Computed values

- Hf<sub>2</sub>GaN (#160), neutral Ga on the Hf site (Ga<sub>Hf</sub>) (site 1 of 2), 28-atom supercell, elemental reference states: PET-OMat-S (machine-learned potential) E<sub>f</sub> 2.56 eV
- ordered Cd<sub>0.75</sub>Zn<sub>0.25</sub>Te (#26), neutral Te monovacancy (V<sub>Te</sub>) (site 1 of 4), 32-atom supercell, elemental reference states: r2SCAN E<sub>f</sub> 2.82 eV
- La<sub>6</sub>As<sub>2</sub>P<sub>3</sub>Se (#2), neutral P monovacancy (V<sub>P</sub>) (site 1 of 2), 36-atom supercell, elemental reference states: PBEsol E<sub>f</sub> 3.72 eV
- Sr<sub>2</sub>PtAl (#160), neutral Pt monovacancy (V<sub>Pt</sub>), 28-atom supercell, elemental reference states: HSE06 (remark: doubtful: it includes the strain energy of another functional's geometry) E<sub>f</sub> 3.19 eV
- AuCoS<sub>2</sub> (#13), neutral S on the Au site (S<sub>Au</sub>), 32-atom supercell, elemental reference states: SevenNet-0 (machine-learned potential) E<sub>f</sub> 0.63 eV
- BiSb<sub>2</sub>GaTe<sub>6</sub> (#8), neutral Te monovacancy (V<sub>Te</sub>) (site 4 of 6), 30-atom supercell, elemental reference states: LDA (remark: doubtful: it includes the strain energy of another functional's geometry) E<sub>f</sub> 1.07 eV
- TaMoS<sub>2</sub>Se<sub>2</sub> (#26), neutral Se on the S site (Se<sub>S</sub>) (next to 1 Mo and 2 Ta), 24-atom supercell, elemental reference states: rVV10 E<sub>f</sub> 0.66 eV
- ordered MoS<sub>1.25</sub>Se<sub>0.25</sub>Te<sub>0.5</sub> (#6), neutral Li interstitial (Li<sub>i</sub>), 24-atom supercell, elemental reference states: r²SCAN+D3(BJ) E<sub>f</sub> -0.97 eV
- TaNi<sub>14</sub>Zn (#123), neutral Ni monovacancy (V<sub>Ni</sub>) (site 4 of 5), 32-atom supercell, elemental reference states: r2SCAN (remark: doubtful: it includes the strain energy of another functional's geometry) E<sub>f</sub> 1.22 eV
- Mg2ScCu9 (C2/m), neutral Mg vacancy, 36-atom cell, from the pure elements: HSE06 (remark: doubtful: it includes the strain energy of another functional's geometry) E<sub>f</sub> 1.61 eV
- Sc<sub>6</sub>AgTe<sub>2</sub> (#189), neutral Ag on the Sc site (Ag<sub>Sc</sub>) (4-fold site), 27-atom supercell, elemental reference states: PBEsol E<sub>f</sub> 0.58 eV
- RuPtNi<sub>2</sub>Al<sub>2</sub> (#99), neutral Ru monovacancy (V<sub>Ru</sub>), 24-atom supercell, elemental reference states: AM05 (remark: doubtful: it includes the strain energy of another functional's geometry) E<sub>f</sub> 1.22 eV